DFT results

| crystal | symmetry | case | functional | remark | γ_surf [J/m²] |
|---|---|---|---|---|---|
| HfGeTe (100) surface | #129 | film thickness 5.8 Å | SOGGA | doubtful: it includes the strain energy of another functional's geometry | 1.54 |
| Sr3BaSb2O (100) surface | #107 | film thickness 9.9 Å | SevenNet-l3i5 (machine-learned potential) | - | 0.45 |
| Ta-Nb-Ru compound Ta2Nb2Ru | #139 | (110) face, film thickness 4.5 Å | PBEsol | - | 2.67 |
| Zr-Pd-Cu compound ZrPd2Cu | #59 | (100) face, film thickness 6.8 Å | HISS+SOC | doubtful: it includes the strain energy of another functional's geometry | 1.63 |
| Ir-Cu compound IrCu | #12 | (100) face, film thickness 17.1 Å | PBEsol | - | 2.08 |
| Y-Cu-Zn compound Y3Cu4Zn2 | #12 | (010) face, film thickness 4.3 Å | LDA | doubtful: it includes the strain energy of another functional's geometry | 1.47 |
| Co8Pt3 | C2/m | (100) surface, 11.7 Å film | PET-OMat-S (machine-learned potential) | - | 2.44 |
| Y-Sc-Au-Ag compound YScAuAg | #216 | (110) face, film thickness 7.4 Å | HSE06 | doubtful: it includes the strain energy of another functional's geometry | 1.13 |
| MgNi3 | P63/mmc | (0001) surface, 8.2 Å film | SevenNet-l3i5 (machine-learned potential) | - | 1.48 |
| magnesium lanthanum germanide Mg3La4Ge | #123 | (110) face, film thickness 5.6 Å | r2SCAN | - | 0.83 |
| HgCd2S2Se (010) surface | #44 | film thickness 4.2 Å | r2SCAN+D3(BJ) | - | 0.40 |
| Ti3GeC | Cmcm | (110) surface, 12.1 Å film | HSEsol | doubtful: it includes the strain energy of another functional's geometry | 2.85 |
| NbFr2SeBr5 (100) surface | #107 | film thickness 3.8 Å | HSE06 | - | 0.09 |
| mercury phosphide HgP2 | #96 | (001) face, film thickness 4.9 Å | PBEsol | - | 0.42 |
| Sr-Au-Al compound Sr2AuAl | #160 | (11-20) face, film thickness 9.0 Å | r2SCAN | - | 0.66 |
| Cu-Al compound Cu3Al | #156 | (11-20) face, film thickness 4.0 Å | rev-vdW-DF2 | doubtful: it includes the strain energy of another functional's geometry | 1.55 |